compound  symmetry  case  functional  remark  result
C20H16Br2  P-1  at 3 GPa  vdW-DF2  doubtful  directional harmonic mean hole mass ⟨1/mh*⟩⁻¹ 2.650 m_0
ScHfIrCo  F-43m  -1% biaxial strain in the (110) plane  GGA-PBEsol  -  mass per unit volume 12.52 g cm⁻³; average nearest-neighbor distance ⟨dNN⟩ 2.715 angstrom; minimum first-shell coordination distance d_min of Co 2.713 angstrom; longest Co–X distance (X = first-shell neighbor) 2.755 angstrom; strain along the (110) plane normal 0.964 %
Y3As2  R-3m  -  GGA-PBEsol  -  volume 26.9 Å³ per atom
Li2NiBr5  Cm  -  HSE  -  calculated VBM–CBM gap 1.00 eV